Calculated properties

cubic CaTiO3 [Pm-3m, #221], at 3 GPa
functional: PBEsol
remark: without LO-TO splitting
highest Γ-point phonon frequency: 611 cm^-1

15R-SiC, (0001) plane strained biaxially by +1.2%
functional: PBEsol
remark: without LO-TO splitting
highest Γ-point phonon frequency: 910 cm^-1
experiment: unstrained SiC (15R, R3m): highest zone-centre phonon 965 cm⁻¹ (Raman)

AgCuCl2 (silver copper chloride) [P3m1, #156], +2.4% biaxial strain in (0001), no Poisson relaxation
functional: GFN1-xTB (tight binding)
remark: without LO-TO splitting
highest Γ-point phonon frequency: 244 cm^-1

Ga2AlPAs2 [Pm]
functional: MACE-MPA-0 (machine-learned potential)
remark: without LO-TO splitting
highest Γ-point phonon frequency: 390 cm^-1

WS2 (tungsten sulfide), two-dimensional structure, in-plane strain: +1%, biaxial
functional: PBE
remark: without LO-TO splitting
highest Γ-point phonon frequency: 416 cm^-1

PtAl intermetallic [P-6m2, #187]
functional: PET-OMat-S (machine-learned potential)
remark: without LO-TO splitting
highest Γ-point phonon frequency: 302 cm^-1

ordered InP0.5As0.5 [P3m1, #156]
functional: PBE+D3
remark: without LO-TO splitting
highest Γ-point phonon frequency: 300 cm^-1

ZrN (zirconium nitride) [P63/mmc, #194], +1% [0001] uniaxial strain
functional: LDA
remark: without LO-TO splitting
highest Γ-point phonon frequency: 460 cm^-1